EuHO (R-3m), biaxially strained by -1.5% in the (0001) plane by PBEsol -> net magnetic moment 2.0 μB/atom
AgAl2CuS4 (I-4) by r2SCAN -> volume 20 Å³/atom
CoIn2Sc3 (P4/mmm), biaxially strained by -1.2% in the (110) plane by LDA (remark: doubtful) -> density of states within about 0.2 eV of the Fermi level 0.717 states/eV per atom
AgKSSeZn (P-1) by WC -> hole mass (harmonic mean over directions) 0.556 m_e